{"formula": "hydroxylated β-Ga2O3(010) at a terminal OH coverage of 5.8 nm⁻² and a bridging OH coverage of 5.8 nm⁻²", "case": "surface Ga atom (bonded to 4 O, and to S of the adsorbate; 1.9 Å below the adsorbate-free surface's top heavy atom) beside the adsorbed product of the step OH* + H2S → SH* + H2O, coverage = 0.73/nm2", "xc": "r2SCAN ΔSCF on r2SCAN+rVV10 geometries", "remark": "its lab check passed, but had no case like this; the product may have lower forms", "binding energy offset of the gallium 2p3/2 photoemission peak from the substrate's own peak [eV]": 0.08, "Ga 2p3/2 XPS shift due to initial-state effects, measured from the substrate's own peak [eV]": 0.21, "relaxation contribution to the Ga 2p3/2 chemical shift with respect to the substrate peak [eV]": -0.13}
{"formula": "clean GaN(10-10)", "case": "surface Ga atom (bonded to 3 N, and to Cl of the adsorbate; level with the adsorbate-free surface's top heavy atom) beside reacted HCl (split into Cl (on Ga) and H (on N)), coverage = 1.01/nm2", "xc": "HSE06 ΔSCF on r2SCAN+rVV10 geometries", "remark": "its lab check passed, but had no case like this; other products may be lower", "binding energy offset of the gallium 2p3/2 photoemission peak from the substrate's own peak [eV]": 0.62}
{"formula": "clean GaAs(110)", "case": "Ga atom (bonded to 3 C, and to As of the surface) of intact adsorbed GaMe3, coverage = 0.74/nm2", "xc": "PBEsol ΔSCF on r2SCAN+rVV10 geometries", "remark": "its lab check passed, but had no case like this; at best metastable, as a reacted form is lower", "binding energy offset of the gallium 2p3/2 photoemission peak from the substrate's own peak [eV]": -0.74}
{"formula": "Br–Si(100)(2×1) with one Si–Br bond per dimer atom", "case": "Ga atom (in C2H6Ga; bonded to 2 C, and to Br of the surface) of reacted GaMe3 (split into C2H6BrGa (with Br from the slab, with no bond to the surface) and CH3 (on Si)), coverage = 0.85/nm2", "xc": "r2SCAN ΔSCF on r2SCAN+rVV10 geometries", "remark": "not checked against measurements; other products may be lower", "Ga 2p3/2 XPS chemical shift vs. Ga bonded to 3 C in gas-phase TMGa [eV]": -0.15, "initial-state part of the Ga 2p3/2 shift relative to Ga bonded to 3 C in gaseous GaMe3 [eV]": 1.16, "core-hole screening contribution to the Ga 2p3/2 BE shift, referenced to Ga bonded to 3 C in gaseous TMG [eV]": -1.31}
{"formula": "clean In0.5Ga0.5As(110)", "case": "surface Ga atom (bonded to 3 As, and to Cl of the adsorbate; 0.4 Å below the adsorbate-free surface's top heavy atom) beside reacted SiCl4 (split into Cl3Si (on As) and Cl (on Ga)), coverage = 0.69/nm2", "xc": "r2SCAN ΔSCF on r2SCAN+rVV10 geometries", "remark": "its lab check passed, but had no case like this; the alloy is an ordered stand-in; other products may be lower", "binding energy offset of the gallium 2p3/2 photoemission peak from the substrate's own peak [eV]": 0.13, "Ga 2p3/2 XPS shift due to initial-state effects, measured from the substrate's own peak [eV]": -0.21, "relaxation contribution to the Ga 2p3/2 chemical shift with respect to the substrate peak [eV]": 0.34}
{"formula": "bare (10-10) face of beta-Si3N4", "case": "Ga atom (in CH3Ga; bonded to C, and to 2 N of the surface) of reacted GaMe3 (split into CH3Ga (on N) and 2 × CH3 (on Si)), coverage = 0.76/nm2", "xc": "r2SCAN ΔSCF on r2SCAN+rVV10 geometries", "remark": "not checked against measurements; other products may be lower", "Ga 2p3/2 XPS chemical shift vs. Ga bonded to 3 C in gas-phase TMGa [eV]": 0.68, "initial-state part of the Ga 2p3/2 shift relative to Ga bonded to 3 C in gaseous GaMe3 [eV]": 2.01, "core-hole screening contribution to the Ga 2p3/2 BE shift, referenced to Ga bonded to 3 C in gaseous TMG [eV]": -1.33}
{"formula": "hydroxylated monoclinic ZrO2(-111), with 2.3 terminal OH, 2.3 bridging OH and 2.3 H2O per nm²", "case": "Ga atom (in C2H6Ga; bonded to 2 C, and to 2 O of the surface) of the adsorbed product of the step O-H* + GaMe3 → O-GaMe2* + CH4, coverage 0.75 per nm²", "xc": "PBEsol ΔSCF on r2SCAN+rVV10 geometries", "remark": "not checked against measurements; the product may have lower forms", "Ga 2p3/2 XPS chemical shift vs. Ga bonded to 3 C in gas-phase TMGa [eV]": -1.51}